Calculated properties

DFT-LDA gives ScRhCu2 (P4/mmm) a lowest optical phonon at the zone centre (negative if imaginary) of 164.7 cm⁻¹.
GGA-PBEsol gives PtN2 (Pa-3) (+0.75% uniaxial strain along [001]) a lowest optical phonon at the zone centre (negative if imaginary) of 177.9 cm⁻¹, a mean electronic relative permittivity of 18.65 and a long-wavelength refractive index (mean over directions) of 4.318.